- polar orthorhombic (Pca21) ZrO2 with N on 1.56% of the anion sites and H on 1.56% of the anion sites, stress-free, Zr32O62NH cell, single domain, axis 1 the long one and 3 along the polarization as counted from fluorite: PBEsol (remark: not checked against measurements) elastic constant C11 369 GPa, elastic constant C22 374 GPa, elastic constant C33 368 GPa, elastic constant C23 127 GPa, elastic constant C13 115 GPa, elastic constant C12 147 GPa
- wurtzite BeO with Zn on 25% of the cation sites, stress-free, one quasi-random Be36Zn12O48 cell, single domain: HSE06 (remark: not checked against measurements) elastic constant C11 352 GPa, elastic constant C12 129 GPa, elastic constant C13 110 GPa, elastic constant C33 374 GPa, elastic constant C44 103 GPa
- polar orthorhombic (space group No. 29) HfO$_2$ with Ca on 3.12% of cation sites, compensating V_O on 1.56% and uncompensated V_O on 3.12% of O sites, stress-free, one quasi-random Hf31CaO61 cell, single domain, axis 1 the long one and 3 along the polarization as counted from fluorite: PBEsol (remark: not checked against measurements) elastic constant C11 362 GPa, elastic constant C22 366 GPa, elastic constant C33 360 GPa, elastic constant C23 125 GPa, elastic constant C13 117 GPa, elastic constant C12 146 GPa
- Pca2₁ Hf$_{0.5}$Zr$_{0.5}$O$_2$ with 6.25% Y on cation sites and 3.12% Cl on anion sites, stress-free, one quasi-random Hf15Zr15Y2O62Cl2 cell, single domain, axis 1 the long one and 3 along the polarization as counted from fluorite: LDA (remark: not checked against measurements) elastic constant C11 391 GPa, elastic constant C22 367 GPa, elastic constant C33 353 GPa, elastic constant C23 125 GPa, elastic constant C13 120 GPa, elastic constant C12 159 GPa
- gallium- and gadolinium-codoped wurtzite AlN, with 4.17% and 4.17% of cation sites occupied, respectively, stress-free, one quasi-random Al44Ga2Gd2N48 cell, single domain: r2SCAN (remark: not checked against measurements) elastic constant C11 374 GPa, elastic constant C12 137 GPa, elastic constant C13 109 GPa, elastic constant C33 360 GPa, elastic constant C44 112 GPa
- cadmium-doped wurtzite ZnS (50% of cation sites), stress-free, one quasi-random Zn24Cd24S48 cell, single domain: LDA (remark: not checked against measurements) elastic constant C11 110 GPa, elastic constant C12 61 GPa, elastic constant C13 51 GPa, elastic constant C33 128 GPa, elastic constant C44 22 GPa
- Hf$_{0.5}$Zr$_{0.5}$O$_2$ (polar orthorhombic Pca2₁) doped with Ag on 6.25% of the cation sublattice and charge-balanced by vacancies on 4.69% of O sites, stress-free, one quasi-random Hf15Zr15Ag2O61 cell, single domain, axis 1 the long one and 3 along the polarization as counted from fluorite: r²SCAN+rVV10 (remark: not checked against measurements) elastic constant C11 303 GPa, elastic constant C22 366 GPa, elastic constant C33 382 GPa, elastic constant C23 131 GPa, elastic constant C13 113 GPa, elastic constant C12 137 GPa